Calculated properties

Compound, System, Functional, Remark, Result
fluorinated bixbyite In2O3(111) with 3.4 F/nm², "ligand transfer F* + HBr → Br* + HF, which hands Br to a top In atom (originally bonded to 3 O and 3 F), in-plane supercell area: 1.78 nm2", r2SCAN+rVV10, -, QTAIM charge of the reacting F atom in the transition state -0.77 e; QTAIM charge of the reacting H atom in the transition state 0.39 e; QTAIM charge of the reacting Br atom in the transition state -0.33 e
diamond(111) with one H on each top C atom, "etch step (*C)3CH + HF(g) → (*C)2CHF + *CH (HF breaking the C-C back bond), lateral cell size: 0.88 nm²", r2SCAN+rVV10, charges from the smooth valence density, partial charge (Bader) on the reacting fluorine at the transition state -0.64 e; partial charge (Bader) on the reacting hydrogen at the transition state -0.04 e
Ta(110) with 7.3 F/nm² on the terrace, "etch step *TaOF2 + *F → TaOF3(g) (the Ta is an adatom, and takes F from the terrace), in-plane supercell area: 1.23 nm2", r2SCAN+rVV10, the saddle may be that of another motion, QTAIM charge of the reacting F atom in the transition state -0.72 e